DFT results

AlInGa₄P₄As₂ in Cm
functional: PBE
remark: doubtful: it includes the strain energy of another functional's geometry
mixing enthalpy with respect to Imm2 InGa₂P₂As and Imm2 AlGa₂P₂As: 3.625 meV atom⁻¹